Computed values

C8H6I4 (P-1), at 3 GPa by rVV10 => calculated Eg^dir 2.081 eV